Calculated properties

| Formula | Case | Theory | Result |
|---|---|---|---|
| first transition state in the aqueous cleavage of the Si-Cl bond of SiCl(OH)2-Cl by water | 3 further explicit waters, in pure water, associative path; at this point: Si-O forms | B3LYP-D4/C-PCM | Si-Cl distance (bond to the leaving group) 2.145 Å; magnitude of the imaginary frequency 152 cm-1; Si-O distance (forming bond) 2.260 Å; angle between the forming bond and the bond to the leaving group 176 degrees |
| first transition state in the aqueous cleavage of the Si-Cl bond of SiCl3-Cl by F⁻ | 3 further explicit waters, etchant at 1 mol/L, associative path; at this point: Si-F forms | B3LYP-D4/C-PCM | Si-Cl distance (bond to the leaving group) 2.088 Å; magnitude of the imaginary frequency 103 cm-1; Si-F distance (forming bond) 2.589 Å; angle between the forming bond and the bond to the leaving group 180 degrees |
| exit-channel complex of the gas-phase RuCl2(CO)3 + Si2H6 → Ru(SiH3)Cl(CO)3 + SiH3Cl silylation | singlet | ωB97X-D3(BJ) | Si-Cl distance (bond that the reaction forms) 2.03 Å; Si-Cl Mayer bond order (bond that the reaction forms) 1.18 |
| gas-phase reaction SiCl3(CH2CH2CH3) + Si(O)(OSiH3)2 → SiCl(OSiH3)2(OSiCl2(CH2CH2CH3)) | second reactant: a molecular model of a silanone, which is an Si=O; surface modeled: silica | ωB97X-D3(BJ) | Si-Cl distance (reacting bond in the first reactant) 2.04 Å; Si-Cl Mayer bond order (reacting bond in the first reactant) 1.20; Hirshfeld charge on the Si in the first reactant 0.36 e |
| gaseous SiCl3(StBu) | - | PBE0-D3(BJ) | Si-Cl distance (centre to ligand) 2.041 Å; Si-S distance (centre to ligand) 2.092 Å; intrinsic atomic orbital charge on the central Si 1.02 e; Bader charge on the central Si 2.87 e |
| reactant complex of the gas-phase ligand exchange MoO2Cl2 + SiH3N(CH3)2 → MoO2(N(CH3)2)Cl + SiH3Cl | singlet state | ωB97X-D3(BJ) | Si-Cl distance (bond that the reaction forms) 3.10 Å; Si-Cl Mayer bond order (bond that the reaction forms) 0.07 |
| first transition state in the aqueous cleavage of the Si-Cl bond of Si(OSiH3)3-Cl (a cluster model of SiO2 with leftover Cl) by HF2⁻ | 3 further explicit waters, etchant at 1 mol/L, associative path; at this point: Si-F forms | B3LYP-D4/C-PCM | Si-Cl distance (bond to the leaving group) 2.137 Å; magnitude of the imaginary frequency 112 cm-1; Si-F distance (forming bond) 2.349 Å; angle between the forming bond and the bond to the leaving group 178 degrees |
| gaseous SiClBr2⁺ | singlet, cation of: dibromochlorosilyl radical | ωB97X-D3(BJ) | Si-Cl distance 1.951 Å; Si-Br distance (center to ligand) 2.098 Å; Br-Si-Br angle 121 degrees; Br-Si-Cl angle 119 degrees |